Computed values

With rev-vdW-DF2, we obtain for Al(CH₃)₂Cl adsorbed on the Al/Ru termination of RuAl(110) (remark: some starts fell apart, so it may be short-lived) a minimum bond length from adsorbed-species aluminum to surface ruthenium of 2.51 Å, a shortest adsorbate-surface Al-Al bond length of 2.71 Å, a minimum bond length from adsorbed-species carbon to surface ruthenium of 2.36 Å, a minimum bond length from adsorbed-species chlorine to surface ruthenium of 2.57 Å, a length of the longest Al-C bond within the adsorbed species of 2.13 Å and an aluminum–hydrogen bond length in the adsorbate of 2.02 Å.